Crystal	Space group	Method	Hole effective mass m<sub>h</sub>* harmonically averaged over directions [mₑ]
C<sub>5</sub>H<sub>10</sub>N<sub>2</sub>Se<sub>2</sub>	C2/c, monoclinic	DFT-LDA	2.403